Simulation summary

r²SCAN predicts that orthorhombic Ti8Si (Pca2_1) has a ρ_calc of 4.52 g/cm^3, an energy relative to competing phases of 52 meV/atom, an atomisation energy per atom of 4.87 eV atom⁻¹ and a total density of states (TDOS) at EF of 0.85 per eV per atom.

r²SCAN predicts that orthorhombic Sc5Pt2Bi (Cmcm) has a calculated band gap Eg of 0.00 eV.

r2SCAN+U predicts that tetragonal Al2VO4 (I-42d) has an enthalpy of formation of -3.01 eV atom⁻¹.

r2SCAN+rVV10 gives Hf2Te5 (R-3m) an enthalpy of formation of -0.63 eV atom⁻¹.

r²SCAN predicts that monoclinic Ni2CuSi2 (C2/c) has a net spin moment of 0.00 μB per atom.

r²SCAN gives monoclinic Ce3EuErN5 (P2_1/m) an enthalpy of formation of -1.69 eV atom⁻¹.

r²SCAN predicts that triclinic Ag3ScO3 (P-1) (remark: the magnetic order is undecided) has a net spin moment of 0.01 μB per atom.

r2SCAN+U gives triclinic MnAlO3 (P-1) a calculated band gap Eg of 1.81 eV.

r²SCAN predicts that Y2In3N5 (Cmc21) has an enthalpy of formation of -0.76 eV atom⁻¹.

r2SCAN+rVV10 gives rhombohedral PtIn2Te5 (R-3m) a net spin moment of 0.00 μB per atom.

r²SCAN gives La2O3 (I-43d) an enthalpy of formation of -3.33 eV atom⁻¹. Measurements on La2O3 (trigonal, P-3m1) find a formation enthalpy of -1793 kJ/mol, or -3.717 eV/atom.

r2SCAN+rVV10 predicts that orthorhombic Ru2Pd3Sb5 (Pnma) has an enthalpy of formation of -0.32 eV atom⁻¹.

r2SCAN+rVV10 gives monoclinic Mo2S5 (C2) a calculated band gap Eg of 1.10 eV.

r²SCAN gives orthorhombic Ba6Ni3O10 (Immm) (remark: the magnetic order is undecided) a largest atom-resolved magnetic moment of 1.14 μB, a μ_0M_s of 0.09 T, an abs((N_↑ − N_↓)/(N_↑ + N_↓)) at EF of 81 % and a magnetic energy difference ΔE = E_other − EFM (lowest-energy other order) of 1 meV per magnetic atom.

r²SCAN gives tetragonal Ba2CuTe3 (P-4m2) (remark: the magnetic order is undecided) a largest atom-resolved magnetic moment of 0.16 μB, a μ_0M_s of 0.00 T, an abs((N_↑ − N_↓)/(N_↑ + N_↓)) at EF of 0.00 % and a magnetic energy difference ΔE = E_other − EFM (lowest-energy other order) of -1 meV per magnetic atom.

PBEsol+DMFT at 600 K with a fixed double counting, paramagnetic gives trigonal V6C5 (P3_112) a paramagnetic DMFT band gap of 0.0 eV, a DMFT mass enhancement 1/Z of 1.20, a DMFT electronic specific heat coefficient per formula unit of 14.8 mJ/(mol K²), a largest instantaneous local magnetic moment along one axis from DMFT of 1.74 μB and a largest long-lived local moment of the paramagnet along a single axis from dynamical mean-field theory of 0.13 μB. When V6C5 (phase not stated) is measured, the band gap is 0 eV (metallic, no gap).